First-principles data

* MnCN2 (R-3m), Ge_N, 1-in-16 replacement: PET-OMat-S (machine-learned potential) ΔE_sub 3.8 eV
* TaWS3Se (Pm): HSE06+D3(BJ) DOS within ~0.2 eV of E_F 0.277 states/eV per atom
* NbSe2 (P6_3/mmc), Y_Nb (site 2 of 2), 1-in-12 replacement: r²SCAN+D3(BJ) DOS within ~0.4 eV of E_F 0.572 states/eV per atom
* (110) MnFeAs surface (F-43m), 3.8 Å thick film: DFT (PBEsol) (remark: doubtful) DOS within ~0.2 eV of E_F 0.852 states/eV per atom, highest spin magnetic moment among all atomic sites 2.665 Bohr magnetons
* Mg3Ir2CuIn3 (P-62m), (10-10) surface, 6.6 Å film: TM work function φ 4.1 eV
* TiPdGe (P63mc), (11-20) surface, 6.3 Å film: DFT (PBEsol) work function φ 4.7 eV
* Nb2V2W3 (Cm): PET-MAD-S 1.6 (machine-learned potential) cell volume per atom 16 Å³/atom
* (110) Ba2SrCa surface (F-43m), 9.9 Å thick film: HSE06 hybrid DFT (remark: doubtful: it includes the strain energy of another functional's geometry) surface energy per unit area 0.3 J m-2